Computed values

Q: What does DFT (PBE) give for the (11-20) face of CdMnS₂ [R3m, No. 160] (6.1 Å film) (remark: not the ground state)?
A: The calculated band gap Eg is 0.33 eV.
In experiments on bulk Mn0.5Cd0.5S (alloy), the optical gap is 2.24 eV (powder, direct-gap plot, (αhν)^2, diffuse reflectance Tauc plot).

Q: What does SCAN give for the (001) face of B-ditantalum pentoxide [C2/c, No. 15] (8.0 Å film)?
A: The calculated band gap Eg is 3.37 eV.
When Ta2O5 (phase not stated) is measured, the band gap is 4.0 eV (n-type).

Task: estimate the PBE+D3 result for a two-dimensional (2D) nanosheet of Sb₂Se₂Te [R3m, No. 160] (3 layers) (remark: doubtful: the gap is so narrow that the bands may be crossed or inverted).
Answer: calculated band gap Eg 0.04 eV

Q: What does DFT (PBE) give for the (10-10) face of wurtzite carborundum (10.7 Å film, hydrogen-capped)?
A: The calculated band gap Eg is 2.76 eV.
When bulk SiC (2H, P63mc) is measured, the band gap is 3.2 eV.

Task: estimate the HSE06 hybrid DFT result for the (100) face of LiBeAs [P4/nmm, No. 129] (14.9 Å film).
Answer: calculated band gap Eg 1.88 eV

Task: estimate the DFT (PBE) result for the (100) surface of AgIn [C2/m] (9.6 Å film).
Answer: calculated band gap Eg 0.00 eV

Q: What does r2SCAN meta-GGA give for the (11-20) surface of GaAl2Sb3 [P3m1] (4.3 Å film)?
A: The calculated band gap Eg is 1.60 eV.

Q: What does HSE06@PBE give for the (0001) face of beta-trigermanium tetranitride [P6₃/m, No. 176] (6.2 Å film)?
A: The calculated band gap Eg is 2.19 eV.

Task: estimate the HSE06@PBE result for Al₇P₃SbAs₃ [P1, No. 1].
Answer: calculated band gap Eg 2.00 eV

Q: What does vdW-DF-cx give for the (0001) surface of LaAu3 [P63/mmc] (9.4 Å film)?
A: The calculated band gap Eg is 0.00 eV.

Q: What does HSE06 hybrid DFT give for a (10-10)-oriented film of Li₃LaBi₂ (about 12 Å thick, with Ag for the outermost Li) (remark: doubtful: the step to a band edge, which was taken from another method's bands, may not hold here)?
A: The calculated band gap Eg is 0.25 eV.

Task: estimate the DFT (PBE) result for the (001) face of RhNi₂Al₃ [C2/m, No. 12] (6.2 Å film).
Answer: calculated band gap Eg 0.00 eV